{"formula": "tetragonal LiBiPd2O4", "sg": "No. 129", "xc": "DFT-r2SCAN", "average lattice thermal conductivity κL at 300 K without isotope scattering (Boltzmann transport equation, r2SCAN) [W/(m K)]": 13.70, "four-phonon scattering fraction for heat-carrying modes at 300 K from the Boltzmann transport equation with r2SCAN [%]": 4}
{"formula": "orthorhombic ZnC2PH6Cl", "sg": "No. 36", "xc": "r2SCAN+rVV10", "magnetic moment per atom [μB/atom]": 0.00}
{"formula": "pyrochlore yttrium dititanate", "sg": "No. 227", "xc": "PBE0", "theoretical minimum direct energy gap [eV]": 5.30, "density ρ [g/cc]": 5.02, "experiment": "density = 5030 kg/m³"}
{"formula": "tetragonal lithium sulphide", "sg": "No. 136", "xc": "r2SCAN+rVV10", "density ρ [g/cc]": 1.42, "formation energy with respect to competing phases [meV atom⁻¹]": 122, "cohesive energy per atom [eV per atom]": 3.50, "experiment": "Li2S (Fm-3m): density = 1.66 g/cm³ (given as specific gravity), cohesive energy = 3.59 eV per atom (heats of formation)"}
{"formula": "monoclinic Ca2VN3", "sg": "No. 15", "xc": "r2SCAN+rVV10 with independent particles and HSE06's gap, at long wavelengths", "zero-frequency birefringence at the independent-particle level": 0.076, "zero-frequency IPA refractive index n(0)": 2.52}
{"formula": "SrTiCl6", "sg": "P-1", "xc": "r2SCAN+rVV10 with independent particles and HSE06's gap, at 589 nm", "birefringence at 589 nm (if below the direct band gap)": 0.067, "refractive index at 589 nm (for photon energies below the direct gap)": 2.00}
{"formula": "AcRu2In2B", "sg": "Cmcm", "xc": "DFT-r2SCAN", "formation energy [eV per atom]": -0.39}
{"formula": "cubic Ca3In", "sg": "No. 221", "xc": "DFT-r2SCAN", "max. atomic moment [μ_B]": 0.23, "magnetization [T]": 0.07, "unsigned degree of spin polarisation at EF [%]": 35}
{"formula": "tetragonal Li2MgGa2", "sg": "No. 141", "xc": "DFT-PBE", "magnetic moment per atom [μB/atom]": 0.00}
{"formula": "orthorhombic Ba2Ge3Te", "sg": "No. 63", "xc": "r2SCAN+rVV10", "formation energy [eV per atom]": -0.96}
{"formula": "RbNa2BN2", "sg": "Immm", "xc": "DFT-HSE06", "theoretical minimum direct energy gap [eV]": 3.08}
{"formula": "trigonal indium telluride chloride", "sg": "No. 156", "xc": "a calculation of effective masses (r2SCAN on HSE06+D3's structure, without spin-orbit coupling)", "average hole effective mass [m0]": 0.85, "m*_DOS,e [m0]": 0.23, "electron effective mass in the lightest direction [m0]": 0.17, "electron effective mass in the heaviest direction [m0]": 0.49, "interband spacing to the next-higher band at the electron band edge [eV]": 2.63, "m*_DOS,h [m0]": 1.61}
{"formula": "In3Se3Br", "sg": "P3m1", "xc": "r2SCAN+rVV10", "average volume per atom [Å³ per atom]": 30.4}
{"formula": "tetragonal ThIr2B2C", "sg": "No. 139", "xc": "phonons alone in r2SCAN, at 300 K", "electron λ_mfp (300 K, r2SCAN) [nm]": 12.9}
{"formula": "monoclinic lithium tetrafluoroaluminate", "sg": "No. 15", "xc": "DFT-HSE06", "theoretical minimum direct energy gap [eV]": 9.91}
{"formula": "titanite-type CaGe2O5", "sg": "No. 15", "xc": "r2SCAN+rVV10 with independent particles and HSE06's gap, where absorption reaches 1 per μm", "remark": "0.42 eV above the gap", "threshold energy hν for an absorption coefficient of 1 per micron [eV]": 5.15}